Simulation summary

crystal	system	functional	remark	Ni 2p3/2 core-level shift with respect to the substrate line [eV]
pristine (010) facet of Pnma NiSi (smallest lattice constant b)	surface Ni atom (bonded to 4 Si, and to C and Ga of the adsorbate; 0.5 Å above the adsorbate-free surface's top heavy atom) beside intact adsorbed GaMe3, 0.89 nm⁻² coverage	PBEsol ΔSCF on r²SCAN+rVV10 geometries	its lab check passed, but had no case like this; the thin slab distorts; the surface is metastable, as it has a lower form; at best metastable, as a reacted form is lower	-0.65